compound & symmetry & system & method & remark & result \\
\hline
KTaO3 & Pm-3m & +1% biaxial strain in the (110) plane & DFT (LDA) & doubtful & hole mass (harmonic mean over directions) 1.415 m_e \\
Cu$_{5}$Zn$_{4}$In & P4/mmm, tetragonal & ε_[110] = +1.6%, uniaxial & r²SCAN-L & - & calculated band gap 0.00 eV \\
La$_{4}$CoBi$_{2}$ & P2$_{1}$/m, monoclinic & - & SevenNet-l3i5 (machine-learned potential) & doubtful: it relaxed to a cell whose proportions differ from the given one's by over 8% & shear modulus (Hill average) 14.25 GPa; Young's modulus (Hill average) 37.66 GPa; energy relative to the I4/mmm structure 37.47 meV/atom; Poisson's ratio (Hill average) 0.321; longitudinal speed of sound in a polycrystal 2.722 km/s; transverse speed of sound in a polycrystal 1.398 km/s \\
4H-germanium & P6$_{3}$/mmc, hexagonal & shear strain of +3% between the [11-20] and [1-100] directions & LDA (VWN) & - & calculated band gap 0.00 eV \\